At the rev-vdW-DF2//r2SCAN+rVV10 level, Si(100)-p(2×2) + 5.1 HBr/nm², adsorbed on the bare buckled-dimer surface (1.18 nm² supercell) (remark: a rebuilt layer, which a real surface needn't reach; r2SCAN+rVV10 missed its lab check on level shifts) shows a vacuum potential energy step change from the unmodified surface, relative to the deep-slab potential of 0.33 eV.